{"formula": "ScSe3", "sg": "Cmcm", "xc": "r2SCAN meta-GGA", "net magnetization [μ_B/atom]": 0.00}
{"formula": "Sr4As2O", "sg": "I4/mmm", "xc": "r2SCAN+rVV10", "net magnetization [μ_B/atom]": 0.00}
{"formula": "La2Si2O7", "sg": "P21/c", "xc": "r2SCAN meta-GGA", "net magnetization [μ_B/atom]": 0.00}
{"formula": "Pd3Te2", "sg": "Cmcm", "xc": "r2SCAN+rVV10", "net magnetization [μ_B/atom]": 0.00}
{"formula": "Ni2SrAs2", "sg": "I4/mmm", "xc": "r2SCAN+rVV10", "net magnetization [μ_B/atom]": 0.00}
{"formula": "Zn3Al2", "sg": "R-3m", "xc": "r2SCAN meta-GGA", "net magnetization [μ_B/atom]": 0.00}
{"formula": "Bi2TeS2", "sg": "R3m", "xc": "r2SCAN+D4", "net magnetization [μ_B/atom]": 0.00}
{"formula": "ZnH8C6O4", "sg": "P-1", "xc": "r2SCAN+rVV10", "net magnetization [μ_B/atom]": 0.00}